DFT results

[r²SCAN] triclinic Mo2Ag2O7, +2% biaxial strain in the (100) plane, other dimensions held: mean electron mass = 1.86 m_e
[SevenNet-l3i5 (machine-learned potential)] Al2TiLaO6 [No. 123]: volume = 10.2 Å³/atom
[LDA+U] FeCs2F5 [No. 123]: largest spin moment on one atom = 4.273 μB
[HSE06] Sc5SeS4 [No. 71], -0.5% uniaxial strain along [100]: volume = 17.9 Å³/atom
[HSE06] SnPb4Se3Te2 [No. 107], +1% biaxial strain in the (001) plane: lattice constant a = 4.497 Å, lattice constant c = 31.44 Å, density = 7.521 g/cm³, mean distance to the nearest neighbour = 3.011 Å, shortest distance from Pb to its first shell of neighbours = 2.959 Å, longest distance from Pb to its first shell of neighbours = 3.464 Å
[LAK] Hf3Fe [Cmcm] (remark: doubtful: it includes the strain energy of another functional's geometry): energy of formation = 0.17 eV/atom
[MACE-MPA-0 (machine-learned potential)] Pb4Cu4TeSSe4 [P-1]: energy of formation = -0.30 eV/atom
[WC] TaPbNO2 [No. 99], on the lattice of CaTaNO2: calculated band gap = 0.63 eV
[PBEsol] BaCa2ZnSnSiO8 [P3]: calculated band gap = 2.82 eV
[PBEsol] Nb3SbO8F4 [No. 25] (remark: doubtful): mean electron mass = 0.61 m_e
[LDA] ReFe2Al [F-43m]: net moment = 0.63 μB/atom
[PBEsol] Ag2AlH5 [P4/mmm]: energy of formation = 0.47 eV/atom
[LDA] Al3InSTe5 [No. 8], at 3 GPa (remark: doubtful): hole mass (harmonic mean over directions) = 0.546 m_e
[PBEsol] SrSnTeO6 [P312]: static permittivity = 9.3
[MACE-MPA-0+D3(BJ) (machine-learned potential)] HgBaKSb [No. 215]: energy of formation = -0.68 eV/atom
[rVV10] C3H5N3O8 [No. 36], at 8 GPa: calculated band gap = 3.30 eV
[HLE17] γ-CuTi-type AgTi, +1.6% uniaxial strain along [110], other dimensions held: density of states within about 0.2 eV of the Fermi level = 0.777 states/eV per atom
[N12-SX] PbFI, atomically thin sheet, +2% uniaxial strain in its plane, at right angles to a shortest lattice vector, other dimensions held: calculated band gap = 3.20 eV
[HSE06] VRh7 [P-6m2], on the lattice of VCo7: density of states within about 0.2 eV of the Fermi level = 0.514 states/eV per atom
[RPA@r²SCAN] RhIrGe4 [No. 123]: energy of formation = -0.18 eV/atom
[HSE06] ZnIn5 [No. 51] (remark: without LO-TO splitting): top optical phonon = 155 cm-1
[WC] ZnCu2GeSTe3 [No. 38], at 3 GPa: volume = 24.0 Å³/atom
[PBEsol] TiCdBaSe4 [No. 11]: energy of formation = -1.12 eV/atom
[WC] Zn2PdMg4 [No. 166] (remark: doubtful: it includes the strain energy of another functional's geometry): energy of formation = -0.24 eV/atom